r²SCAN gives the (110) surface plane of Th2Ag (No. 140) (terminated by half a plane of Ag over Th) a WF of 3.42 eV.
r2SCAN+rVV10 with HSE06 band edges gives Te on Sb's site in Sb2TeSe2 (R3m) (site 3a at 0 0 0, in the growth that favours it most) a ΔE_f(q = +1) with the Fermi energy at the VBM of 0.23 eV and a ΔE_f(q = 0) with the Fermi energy at the VBM of 0.87 eV.
r2SCAN+U predicts that the (10-11) surface plane of BaZnMnF6 (No. 149) (terminated by F over F and Zn and, on the other side, terminated by F over F and Mn) has a surface energy averaged over both terminations of 0.44 J/m², a filled surface-state level above E_v of 0.33 eV and a mean direction-averaged surface stress (tensile positive) of 0.6 N/m.
r²SCAN gives the (001) surface plane of HfZr3O8 (No. 121) (terminated by 2 O over 2 Zr, from the bulk band edges) an E_vac − E_VBM of 8.17 eV.
r2SCAN+rVV10 with HSE06 band edges predicts that N on S's site in TlGeS2 (Pnma) (site 8d at 0.16 0.5 0.65) has a number of unpaired electrons in the +1 charge state of 0.00, a number of unpaired electrons in the 0 charge state of 1 and a number of unpaired electrons in the -1 charge state of 0.00.
HSE06 predicts that the (110) surface plane of C6H12Cl2GeSe2 (No. 36) (terminated by Cl over Cl, Ge, H, CH2, 2 H, H, C, CSe and H, from the bulk band edges) has an E_vac − E_VBM of 6.16 eV.
r²SCAN gives a random solid solution of Pt3Ge0.25Ga0.75 (No. 140) a mean Pt–Ge NN distance of 2.78 Å and a mean Pt–Ga NN distance of 2.78 Å.
r²SCAN predicts that the (001) surface plane of alpha-cristobalite GeO2 (terminated by O over Ge) has a filled surface-state level above E_v of 1.45 eV and a half the trace of the surface stress tensor (tensile positive) of -0.2 N/m.
r²SCAN gives the (010) surface plane of Ba3BiO6 (No. 14) (terminated by O over O and BaO) a half the trace of the surface stress tensor (tensile positive) of 0.1 N/m.
HSE06 predicts that BiCu3O2(SeO3)2Br (No. 59) has a computed 1L band gap of 2.84 eV.
r2SCAN+rVV10 predicts that the (010) surface plane of Sn5Se7 (No. 12) (terminated by Sn5Se7 over Sn5Se7) has a surface energy of 0.42 J/m².
r2SCAN+rVV10 with HSE06 band edges gives Sc(Hf) in CdI2-type HfS2 (growth conditions most conducive to defect formation) an E_form (E_F at midgap) of 0.35 eV.
HSE06 gives W on Hf's site next to Y on Hf's site in HfZrO4 (Pc) (an ordered alloy) (remark: some electrons of W_Hf–Y_Hf(-5) may be the host's own; W_Hf–Y_Hf(-5) may not be converged) a total spin moment for q = -5 of 0 μ_B.
HSE06 predicts that B on Be's site in wurtzite BeO (P63mc) has a charge-state transition level (+/-) referenced to the VBM of 7.41 eV, a charge-state transition level (+/-) under the CBM of 2.16 eV, a charge-state transition level (-/3-) referenced to the VBM of 8.40 eV and a charge-state transition level (-/3-) under the CBM of 1.18 eV.
r2SCAN+rVV10 gives the (001) surface plane of Ba3NbP3O (No. 62) (terminated by Ba3P over 2 P) a computed band gap at the surface of 1.35 eV.
r2SCAN+rVV10 gives the (110) surface plane of Hg3CdTe4 (No. 31) (terminated by CdTe over HgTe) a surface energy of 0.26 J/m².
DD-RSH-CAM gives Hf on Li's site in ferroelectric LiTaO3 (R3c) a zero-phonon line for hole capture in charge state +2 of 5.81 eV, a Franck-Condon shift d_FC for capture of a hole by a center of charge +2 of 0.82 eV, an average vibrational quantum for hole capture by a center of charge +2 of 97 meV, a lower bound on the electron–phonon coupling strength (Huang–Rhys S) for hole capture at defect charge +2 of 8.5, a classical hole capture barrier from the configuration coordinate diagram (initial charge +2) of 7.55 eV and a PL band maximum ħω_max for radiative capture of a VBM hole in charge state +2 of 4.99 eV.
r²SCAN predicts that the (10-10) surface plane of K2Mg2Si2O7 (No. 162) (terminated by KMg over 2 O, from the bulk band edges) has an E_vac − E_VBM of 4.51 eV.
HSE06 gives Cs(i) in NH4CsF2 (No. 62) a charge-state transition level (+/0) referenced to the VBM of 7.60 eV and a charge-state transition level (+/0) under the CBM of 0.12 eV.
r²SCAN gives the (010) surface plane of Cu3Ga2(SeO3)6 (No. 14) (terminated by Cu (out of CuGa2) over 3 O (out of 4 O), SeO, Cu, SeO (out of Se2O), 2 O, half a plane of O and Se2O, from the bulk band edges) an E_vac − E_VBM of 6.50 eV.
r²SCAN gives the (110) surface plane of monoclinic KErW2O8 (terminated by O over 2 O) (remark: 4f levels left out) a filled surface-state level above E_v of 0.43 eV and a half the trace of the surface stress tensor (tensile positive) of 1.2 N/m.
r²SCAN gives the Ge_U–U_Ge double antisite in AuCu3-type UGe3 (charge: 0) a total energy change on exchanging the positions of two nearby atoms of 4.07 eV.
r2SCAN+rVV10 with HSE06 band edges gives Cs vacancy in CsTmS2 (R-3m) (remark: further charges may be stable) a zero-phonon line energy E_ZPL for capture of an electron by the defect with charge 0 of 2.64 eV, a relaxation energy for electron capture in charge state 0 of 0.55 eV, an avg. phonon energy (e⁻ capture at q = 0) of 24 meV, a lower limit of the Huang-Rhys parameter for electron capture at q = 0 of 23.2, a classical activation energy for non-radiative electron capture by a centre of charge 0 of 1.99 eV and an E_em (radiative e⁻ capture, initial charge 0) of 2.09 eV.
r2SCAN+rVV10 predicts that the (010) surface plane of C10H18MnN2O8 (No. 14) (terminated by 2 H (out of 3 H) over CH (out of CH2O), H, HN, CH, HO (out of CH2O), CO, H (out of 3 H) and CO2, from the bulk band edges) has an E_vac − E_VBM of 3.74 eV.
r2SCAN+rVV10 predicts that Ce2NiSiI2 (No. 156) has an abs(m_spin) on Ce (SOC) of 0.97 μ_B, an abs(m_spin) on Ni (SOC) of 0.17 μ_B and a net spin moment μ_S from a spin-orbit calculation of 1.99 μB per formula unit.
r²SCAN gives the (001) surface of LaTiNbIr2 (I-4m2) (ending in La over Ir) a WF of 2.42 eV.
r²SCAN predicts that the (011) surface of Pb6CdTeO10 (C2221) (ending in O (out of CdO) over 2 Pb (out of Pb2O2), 2 O (out of Pb2O2), PbO, Cd (out of CdO) and O) has a filled surface-state level above E_v of 0.11 eV and a half the trace of the surface stress tensor (tensile positive) of 0.3 N/m.
r²SCAN gives the (103) surface plane of MoCo3Al2 (No. 123) (terminated by MoCo3Al2 over MoCo3Al2) a surface energy of 2.49 J/m².
HSE06 gives P(Si) in Ca4Si2O7F2 (No. 14) (4e site (0.35, 0.69, 0.88)) a charge-state transition level (+/-) referenced to the VBM of 5.10 eV and a charge-state transition level (+/-) under the CBM of 1.35 eV.
r²SCAN predicts that the (11-20) surface plane of Sr4IrO6 (No. 167) (terminated by 2 Sr over 2 O) has a surface energy of 0.90 J/m².
r2SCAN+rVV10 predicts that a random solid solution of WxV1−xS2 (x = 0.85) (No. 160) has a mixing energy of 6.3 meV/atom, a regular-solution interaction parameter of 0.148 eV per shared site, a density of 7.08 g/cm³ and a relative volume of mixing ΔV_mix/V_Vegard of -1.2 %.
r2SCAN with HSE06 band edges predicts that F on Se's site in CuBeGaSe3 (Cm) (site 2a at 0.49 0 0.73, in the growth that favours it most) (remark: further charges may be stable) has a ΔE_f(q = +1) with the Fermi energy at the VBM of 1.54 eV, a ΔE_f(q = 0) with the Fermi energy at the VBM of 2.31 eV and a ΔE_f(q = -1) with the Fermi energy at the VBM of 2.98 eV.